| Formula | Space group | System | Functional | Remark | Result |
|---|---|---|---|---|---|
| OH-terminated amorphous Al2O3 (7.2 OH nm⁻²) | - | Cl atom (bonded to Si; one of 2 alike) of intact adsorbed SiHCl3, θ = 0.90 nm⁻² | r²SCAN on r²SCAN+rVV10 geometries | one small patch, and a learned potential made the glass; the surface is metastable, as it has a lower form; at best metastable, as a reacted form is lower; a bond of the surface opens | ground-state partial charge on Cl from Bader analysis -0.74 e; final-state Bader charge of Cl, including the core-hole charge 0.03 e; increase in the adsorbate's Bader electron population with the core hole (an overestimate of the charge transfer) 0.11 |
| hydroxylated monoclinic HfO2(-111), with 2.3 terminal OH and 2.3 bridging OH per nm² | - | Cl atom (bonded to Cl, and to Hf of the surface) of intact adsorbed Cl2, coverage 0.76 per nm² | r²SCAN on r²SCAN+rVV10 geometries | less sure, as electrons probably drifted into a level that the hole pulls down | final-state Bader charge of Cl, including the core-hole charge 0.37 e; increase in the adsorbate's Bader electron population with the core hole (an overestimate of the charge transfer) 0.42 |
| uncovered (111) face of copper | - | Cl atom (bonded to 3 Cu of the surface) of reacted ClF (split into F (on Cu) and Cl (on Cu)), θ = 1.14 nm⁻² | r²SCAN on r²SCAN+rVV10 geometries | other products may be lower | ground-state partial charge on Cl from Bader analysis -0.53 e; final-state Bader charge of Cl, including the core-hole charge -0.02 e; increase in the adsorbate's Bader electron population with the core hole (an overestimate of the charge transfer) 0.51 |
| bare Ir(111) | - | Cl atom (bonded to 3 Ir of the surface) of reacted SiCl4 (split into Cl3Si (on Ir) and Cl (on Ir)), coverage 0.98 per nm² | r²SCAN on r²SCAN+rVV10 geometries | other products may be lower | ground-state partial charge on Cl from Bader analysis -0.35 e; final-state Bader charge of Cl, including the core-hole charge 0.01 e; increase in the adsorbate's Bader electron population with the core hole (an overestimate of the charge transfer) 0.67 |
| bare NiSi (010) substrate (Pnma axes, b < a, c) | - | Cl atom (in Cl2Ge; bonded to Ge, and to Si of the surface) of reacted GeCl4 (split into Cl3Ge (on Ni and Si) and Cl (on Si)), θ = 0.89 nm⁻² | r²SCAN on r²SCAN+rVV10 geometries | the thin slab distorts; the surface is metastable, as it has a lower form; other products may be lower | ground-state partial charge on Cl from Bader analysis -0.68 e; final-state Bader charge of Cl, including the core-hole charge -0.08 e; increase in the adsorbate's Bader electron population with the core hole (an overestimate of the charge transfer) 0.56 |
| bare RuAl(110) | - | Cl atom (bonded to Si, and to Ru of the surface; one of 2 alike) of intact adsorbed SiHCl3, coverage 1.00 per nm² | r²SCAN on r²SCAN+rVV10 geometries | at best metastable, as a reacted form is lower | ground-state partial charge on Cl from Bader analysis -0.74 e; final-state Bader charge of Cl, including the core-hole charge -0.15 e; increase in the adsorbate's Bader electron population with the core hole (an overestimate of the charge transfer) 0.48 |
| α-cristobalite SiO2(101) with 2.4 OSiMe3 and 2.4 OH per nm² | - | Cl atom (bonded to Al) of intact adsorbed AlMe2Cl, coverage 0.61 per nm² | r²SCAN on r²SCAN+rVV10 geometries | one of several forms of this termination | ground-state partial charge on Cl from Bader analysis -0.82 e; final-state Bader charge of Cl, including the core-hole charge -0.02 e; increase in the adsorbate's Bader electron population with the core hole (an overestimate of the charge transfer) 0.12 |
| Mo(110)-(2×1)-O (θ = 1/2, 3-fold hollow sites) | - | Cl atom (in Cl3Hf; bonded to Hf, and to 2 Mo of the surface) of the adsorbed product of the step HfCl4 → HfCl3* + Cl*, θ = 0.89 nm⁻² | r²SCAN on r²SCAN+rVV10 geometries | the product may have lower forms | ground-state partial charge on Cl from Bader analysis -0.64 e; final-state Bader charge of Cl, including the core-hole charge -0.04 e; increase in the adsorbate's Bader electron population with the core hole (an overestimate of the charge transfer) 0.53 |
| cubic AlCo | Pm-3m, no. 221 | Cl interstitial, lowest-energy site, Cl coordinated by 4 Co and 2 Al | DFT-r2SCAN | run without spin, though r2SCAN would give the crystal moments | Cl Bader charge -1.23 e; Bader atomic volume of chlorine 14.0 Å³ |
| O-precovered Ru(0001) (0.25 ML, hcp sites, 2×2) | - | Cl atom (bonded to Ti, and to Ru of the surface; one of 2 alike) of intact adsorbed TiCl4, θ = 0.99 nm⁻² | r²SCAN on r²SCAN+rVV10 geometries | partly dissociated, with a bond stretched by over 18%; at best metastable, as a reacted form is lower; a bond of the surface opens | ground-state partial charge on Cl from Bader analysis -0.54 e; final-state Bader charge of Cl, including the core-hole charge -0.01 e; increase in the adsorbate's Bader electron population with the core hole (an overestimate of the charge transfer) 0.59; spread of the Cl 2p3/2 initial-state shifts across like atoms (highest minus lowest) 0.12 eV |
| clean C54-TiSi2(001) slab | - | Cl atom (bonded to B, and to Ti of the surface; one of 3 alike) of intact adsorbed BCl3, θ = 0.64 nm⁻² | r²SCAN on r²SCAN+rVV10 geometries | the thin slab distorts; the surface is metastable, as it has a lower form | ground-state partial charge on Cl from Bader analysis -0.70 e; final-state Bader charge of Cl, including the core-hole charge -0.07 e; increase in the adsorbate's Bader electron population with the core hole (an overestimate of the charge transfer) 0.48; spread of the Cl 2p3/2 initial-state shifts across like atoms (highest minus lowest) 0.19 eV |
| uncovered (111) face of rhodium | - | Cl atom (in Cl5W; bonded to W) of reacted WCl6 (split into Cl5W (on Rh) and Cl (on Rh)), θ = 1.01 nm⁻² | r²SCAN on r²SCAN+rVV10 geometries | other products may be lower | ground-state partial charge on Cl from Bader analysis -0.51 e |